When WMoHf2O10 (No. 6) is calculated with r²SCAN, the electron effective mass is 0.98 m_0.

We ran r²SCAN on Cu4Ni8Nb3Ta (No. 42) and found that its mean nearest-neighbour (NN) distance of tantalum for a coordination number of 12 is 2.604 Å.

We ran GAM on As_S (next to 2 Mo and 1 W) in MoTiW2S8 (No. 25) (1 in every 32 substituted) and found that its density of states N(E) averaged over approximately E_F ± 0.4 eV is 0.393 states/eV per atom.

When a neutral Mo-on-Ti antisite (site 1 of 2) in Ti2WMoS8 (Pmm2) (24-atom cell, from the pure elements) is calculated with PET-MAD-S 1.6 (machine-learned potential) (remark: doubtful: it includes the strain energy of another functional's geometry), the formation energy is 0.76 eV.

We ran HSE06 on Be2Ge2PSbAs2 (C2) and found that its average volume per atom is 20.3 Å3/atom.

When Hf5Mn4Fe (P4/mmm) is calculated with PBEsol+DMFT, the largest paramagnetic-state d-shell local moment at long times is 1.478 μB, the max. instantaneous d moment is 2.410 μB and the quasiparticle mass enhancement is 2.333.

When neutral Ba_i in Al4SrBaO8 (No. 162) (relative to the pure elements, supercell of 42 atoms) is calculated with r2SCAN+D3(BJ)-ATM, the formation energy is 6.00 eV.

We ran optB86b-vdW on Ni2TaP2 (No. 164) (remark: doubtful: it includes the strain energy of another functional's geometry) and found that its E_f is -0.64 eV/atom.

When Al2Ru(001) (No. 139) (12.6 Å slab) is calculated with r²SCAN, the mean nearest-neighbour distance is 2.574 Å, the slab thickness between the outermost nuclei is 11.02 Å and the shortest interatomic contact is 2.561 Å.

When neutral V_Cl in MnN4H8Cl2 (No. 12) (45 atoms/cell) is calculated with HSE06, the theoretical largest gap near E_F is 2.859 eV, the theoretical HOMO-LUMO gap is 0.939 eV, the total spin moment per cell is 14 μB and the largest on-site spin moment is 4.509 μB.

When Pb_Sn in zeta′-SnAu5 (1 in every 4 substituted) is calculated with MACE-MPA-0 (machine-learned potential), the energy of substitution is 0.36 eV.

We ran HSE06 on Al5Ga3P5Sb3 (No. 25) and found that its theoretical largest gap near E_F is 1.299 eV and its theoretical HOMO-LUMO gap is 1.299 eV.

When ScSCl (Pmmn) is calculated with TPSS, the harmonic mean of the directional hole effective masses is 0.641 m_0.

We ran optB88-vdW on Pt substituting for V in scheelite-type ScVO4 (I41/a) (1 in 4) and found that its total spin moment per cell is 0.999 μB and its largest on-site spin moment is 0.365 μB.

We ran SevenNet-l3i5 (machine-learned potential) on a neutral H vacancy (next to 6 H and 3 Lu) in LuH3 (P-3c1) (24-atom cell, H-rich) and found that its formation energy is 0.75 eV.

We ran mBEEF on Al8Ni4Pt2IrCu (No. 12) (remark: doubtful: it includes the strain energy of another functional's geometry) and found that its mixing energy relative to IrPtNi2Al4 and CuPtNi2Al4 in the R-3m structure is 1.366 meV atom⁻¹.

We ran GGA-PBEsol on ordered Mo0.5W0.5Ni4 (No. 10) and found that its magnetization M is 0.32 μB per atom.

When Ca2MnSbO6 (P21/m) is calculated with HSE12s (remark: not the ground state), the theoretical largest gap near E_F is 2.828 eV, the theoretical HOMO-LUMO gap is 2.828 eV and the largest on-site spin moment is 3.580 μB.

When Ga_Zn in Ta2ZnN4 (No. 141) (1 in every 4 substituted) is calculated with r²SCAN, the energy of substitution is -0.45 eV.

We ran r²SCAN on Co_Pt in In4PtMg (No. 140) (1 in every 4 substituted) and found that its density of states N(E) averaged over approximately E_F ± 0.4 eV is 0.449 states/eV per atom.

We ran r²SCAN on the (100) surface of TiTaW4 (Cmmm) (4.5 Å film) and found that its mean nearest-neighbour distance is 2.577 Å, its slab thickness between the outermost nuclei is 2.190 Å and its shortest interatomic contact is 2.520 Å.

We ran GGA-PBEsol on GaTi2C (No. 160) and found that its B_0 is 149 GPa.

We ran r²SCAN on a neutral Al-on-Ru antisite (next to 6 Al and 2 Ti) in TiRu6Al5 (I4/mmm) (24-atom cell, from the pure elements) and found that its formation energy is -0.06 eV.

We ran HSE06 on ZnHgMgS3(010) (No. 44) (4.0 Å slab) and found that its theoretical minimum vertical band gap is 2.978 eV.

We ran r²SCAN on Sn substituting for Si (9-fold site) in LaPd6Si4 (P-6m2) (1 in 12) and found that its cell length a is 7.129 Å, its lattice parameter c is 4.028 Å, its doped-site bond distance d_avg, averaged over the 9 nearest neighbours is 2.682 Å and its change in cell volume per atom is 2.254 %.

We ran DD-PBE0 on Te_Se (next to 4 Mg) in PbMg4Se5 (No. 44) (Te doping level: 10%) and found that its theoretical largest gap near E_F is 2.617 eV and its theoretical HOMO-LUMO gap is 2.617 eV.

When CuAuCs2SeS (No. 1) is calculated with vdW-DF-cx, the average volume per atom is 35.5 Å3/atom.

When the (110) surface of Y3Co2Zn (P4/mmm) (9.4 Å film) is calculated with r²SCAN, the density of states N(E) averaged over approximately E_F ± 0.2 eV is 0.778 states/eV per atom, the DOS spin polarization near E_F is -10.62 % and the largest on-site spin moment is 1.338 μB.

We ran GGA-PBEsol on Zn4Sc2YMg (No. 166) and found that its c33 is 105.7 GPa, its c44 is 35.17 GPa and its Hill-averaged Poisson ratio is 0.295.

We ran r²SCAN on the (11-20) surface of TlMnSbI6 (P312) (7.5 Å film) and found that its IP is 6.34 eV.

We ran GGA-PBEsol on Co_Ti (6-fold site) in ε-TiO (1 in every 18 substituted) and found that its density of states N(E) averaged over approximately E_F ± 0.4 eV is 0.245 states/eV per atom, its DOS spin polarization near E_F is -2.99 %, its total spin moment per cell is 1.426 μB and its largest on-site spin moment is 1.282 μB.

When CsLiTeBr5Cl (P1) is calculated with SevenNet-l3i5+D3(BJ) (machine-learned potential), the average volume per atom is 36.8 Å3/atom.